Simulation summary

compound  symmetry  system  theory  remark  defect formation energy [eV]
RuCo2PtAl4  R-3m  neutral Al-on-Pt antisite, 32-atom cell, from the pure elements  r²SCAN  -  2.37
ZrPt6Zn5  C2/m  neutral Zr on the Pt site (next to 4 Pt, 7 Zn and 1 Zr), 36-atom supercell, elemental reference states  BEEF-vdW  doubtful: it includes the strain energy of another functional's geometry  1.28
Sr2AlNbO6  I4/m  neutral O vacancy defect (site 2 of 2), 40-atom supercell, elemental reference states  r²SCAN  doubtful: it includes the strain energy of another functional's geometry  6.96
ordered In0.5Ga0.5F3  P-31c  neutral Ga on the In site, 48-atom supercell, elemental reference states  r²SCAN  -  -0.08
Ru3CoNi2Al6  I4/mmm  neutral Ni vacancy, 24-atom cell, from the pure elements  LDA  doubtful: it includes the strain energy of another functional's geometry  2.05
CaYSeS  R3m  neutral Ca on the Y site, 28-atom supercell, elemental reference states  GGA-PBEsol  -  -0.20
rock-salt InN  Fm-3m  neutral interstitial F, 32-atom supercell, elemental reference states  r²SCAN  -  1.71
In3AlN4  Pm  neutral In vacancy (site 6 of 6), 32-atom cell, from the pure elements  MACE-MPA-0 (machine-learned potential)  -  5.14
Sr2Fe3O3S2  Pbam  neutral O vacancy (6-fold site), 40-atom cell, from the pure elements  GGA-PBEsol  -  4.00
Mg3CdSn2O8  Imm2  neutral O vacancy defect (next to 1 Cd, 1 Mg and 2 Sn), 28-atom supercell, elemental reference states  optB88-vdW  doubtful: it includes the strain energy of another functional's geometry  4.02
MnAu12Ag3  P4/mmm  neutral Mn on the Au site (site 3 of 5), 32-atom supercell, elemental reference states  GGA-PBEsol  -  0.19
ordered InAs0.75Sb0.25  I-42m  neutral As vacancy defect (site 1 of 2), 32-atom supercell, elemental reference states  GGA-PBEsol  -  2.33
Hg5SSeTe3  Cm  neutral S-on-Te antisite (site 2 of 3), 30-atom cell, from the pure elements  GGA-PBEsol  -  -0.02
InGa3Al3Sb7  Imm2  neutral Ga vacancy defect (site 3 of 3), 28-atom supercell, elemental reference states  GGA-PBEsol  -  2.38
Sc3Bi2Se  C2/m  neutral Bi vacancy (site 3 of 3), 36-atom cell, from the pure elements  GAM  doubtful: it includes the strain energy of another functional's geometry  1.70
K2TaSnO6  Fm-3m  neutral K vacancy defect, 30-atom supercell, elemental reference states  MACE-MPA-0 (machine-learned potential)  -  4.64
Ga3AlN4  I-42m  neutral Ga vacancy (site 2 of 2), 32-atom cell, from the pure elements  SCAN  doubtful: it includes the strain energy of another functional's geometry  7.22
Pb5S2SeTe2  C2/m  neutral Te vacancy defect, 30-atom supercell, elemental reference states  PET-OMAD-S (machine-learned potential)  -  1.88
Li2MnI5  Cm  neutral I vacancy defect (site 1 of 4), 32-atom supercell, elemental reference states  r²SCAN+rVV10  doubtful: it includes the strain energy of another functional's geometry  1.00
Ga7AlTeSe7  P3m1  neutral Ga vacancy defect (site 4 of 7), 48-atom supercell, elemental reference states  r²SCAN+D4  -  3.05
MgHfPtZn  F-43m  neutral interstitial N, 32-atom supercell, elemental reference states  HSE06  doubtful: it includes the strain energy of another functional's geometry  -0.34
ZnO  R3m  neutral Zn vacancy defect (site 3 of 3), O-rich case, periodic cell with 24 atoms  r²SCAN+D3(BJ)  -  2.86
AgCuHgGeSe4  I-4  neutral Ge vacancy defect, 32-atom supercell, elemental reference states  HSE06  doubtful: it includes the strain energy of another functional's geometry  4.26
NaPSe3  P-1  neutral Na vacancy defect, 30-atom supercell, elemental reference states  SG4  -  2.76